First-principles data

Compound  Symmetry  Functional  Result  observed
SiO2 (silica)  I-42d, No. 122  r2SCAN+rVV10  theoretical density 2.32 g/cm3; energy relative to the most stable decomposition products 20 meV atom⁻¹; atomization energy per atom 6.51 eV atom⁻¹  SiO2 (phase not stated): density = 2.65 g/cm³ (crystalline), cohesive energy = 1861.3 kJ/mol (atomization enthalpy from thermochemical formation enthalpies)
InSbSe  C2/m  DFT-r2SCAN  theoretical density 5.54 g/cm3; energy relative to the most stable decomposition products 121 meV atom⁻¹; atomization energy per atom 2.82 eV atom⁻¹  -
calcite-type scandium borate  R-3c, No. 167  DFT-r2SCAN  theoretical density 3.44 g/cm3; energy relative to the most stable decomposition products -18 meV atom⁻¹; atomization energy per atom 7.02 eV atom⁻¹  density = 3.45 g/cm³ (calcite type)
RbLiZnO2  I-4m2  r2SCAN+rVV10  theoretical density 4.58 g/cm3; energy relative to the most stable decomposition products 5 meV atom⁻¹; atomization energy per atom 3.67 eV atom⁻¹  -
Ag2CdSe4Si  I-42m, No. 121  DFT-r2SCAN  theoretical density 5.43 g/cm3; energy relative to the most stable decomposition products 17 meV atom⁻¹; atomization energy per atom 3.14 eV atom⁻¹  -
AlSiS  R-3m  r2SCAN+rVV10  theoretical density 2.25 g/cm3; energy relative to the most stable decomposition products 24 meV atom⁻¹; atomization energy per atom 4.56 eV atom⁻¹  -
Li5O5Ta  C2/m, No. 12  r2SCAN+rVV10  theoretical density 4.64 g/cm3; energy relative to the most stable decomposition products 7 meV atom⁻¹; atomization energy per atom 5.32 eV atom⁻¹  -
GeLa7P5  C2/m, No. 12  r2SCAN+rVV10  theoretical density 5.12 g/cm3; energy relative to the most stable decomposition products 42 meV atom⁻¹; atomization energy per atom 5.50 eV atom⁻¹; density of states at the Fermi energy 0.22 per eV per atom  -